First-principles data

## SiO2(101) (α-cristobalite, 4.9 single silanols/nm²), band of the Hf-O stretch of OH bonded to Hf (mixed with the bend of OH bonded to Hf; the higher in wavenumber of 2 such; one mode per cell) at the reacting site before the step Hf-O-H* + HfCl4 → Hf-O-HfCl3* + HCl (earlier: HfCl4 binds at O-H and loses Cl as HCl, then H2O replaces the grafted group's Cl with OH, releasing HCl (three times)), simulation cell of 1.6 nm²
DFT-PBEsol results
average length of the stretching bonds: 1.993 Å